First-principles data

crystal & case & functional & remark & Bader effective charge of tungsten in the ground state [e] & Bader atomic charge q(W) in the core-hole final state, hole charge counted [e] \\
\hline
clean W(110) & surface W atom (bonded to 10 W, and to N of the adsorbate; level with the adsorbate-free surface's top heavy atom) beside intact adsorbed trisilylamine, surface coverage 0.88 nm⁻² & r2SCAN on r2SCAN+rVV10 geometries & partly dissociated, with a bond stretched by over 18%; at best metastable, as a reacted form is lower & 0.34 & -0.32 \\